Crystal; Symmetry; System; Method; Surface energy [J/m2]
BaTe2O6; Cmcm; (010) surface, ending in Ba over O and 4 O; r2SCAN meta-GGA; 0.70